{"compound": "amorphous hydrogenated silicon-rich nitride (SiN:H) with 13 atomic percent hydrogen (simulation cell Si52N56H16)", "system": "reaction Si-N + H2O → Si-OH + H-N of one molecule with one Si-N bond, at one 1.81 Å bond picked for a low product, with the attacked Si bonded to 1 H, 2 N and 1 Si, and the leaving N to 3 Si at angles of 107° and 133° to the bond, in the product", "method": "r2SCAN+rVV10", "remark": "the glass is a bond-switching model", "q_Bader(attacked Si) [e]": 2.34, "AIM charge on the departing nitrogen atom [e]": -1.97, "Bader charge of the molecule-derived O [e]": -1.44, "net Bader charge on the transferring H [e]": 0.44}
{"compound": "porous carbon-doped oxide (SiCOH) with a methyl-to-silicon ratio of 2:3 (Si27C18O45H54 supercell)", "system": "reaction Si-CH3 + H2O → Si-OH + CH4 of one molecule with one Si-CH3 bond, at one 1.84 Å bond picked for a low product, with the attacked Si bonded to 3 O and 1 C, and the leaving C to 3 H and 1 Si at angles of 110°, 111° and 111° to the bond, before the molecule comes", "method": "r2SCAN+rVV10", "remark": "the glass is a bond-switching model", "q_Bader(attacked Si) [e]": 3.15, "AIM charge on the departing carbon atom [e]": -0.74}
{"compound": "hydrogenated silicon nitride glass (SiN:H, H atomic fraction 20%) represented by Si44N62H26", "system": "reaction Si-N + H2 → Si-H + H-N of one molecule with one Si-N bond, product side, one reacting bond of 1.75 Å picked for a low-energy TS, attacked Si centre bearing 4 N, departing N bearing 3 Si at 116° and 133° to the reacting bond", "method": "r2SCAN+rVV10", "remark": "the glass is a bond-switching model; the attacked bond doesn't fully break", "q_Bader(attacked Si) [e]": 2.96, "AIM charge on the departing nitrogen atom [e]": -2.03, "atoms-in-molecules (AIM) net charge of the molecule's attacking hydrogen [e]": -0.64, "net Bader charge on the transferring H [e]": 0.44}
{"compound": "BPSG with an atomic ratio B:P:Si = 3:2:14 (modeled as Si28B6P4O75)", "system": "reaction Si-O + HF → Si-F + H-O of one molecule with one Si-O bond, product of attack on Si with 4 O ligands, at one bond of length 1.63 Å selected for a low TS, leaving O attached to 2 Si at 126° relative to the bond", "method": "r2SCAN+rVV10", "remark": "the glass is a bond-switching model", "q_Bader(attacked Si) [e]": 3.27, "AIM charge on the departing oxygen atom [e]": -1.47, "Bader charge of the molecule-derived F [e]": -0.86, "net Bader charge on the transferring H [e]": 0.68}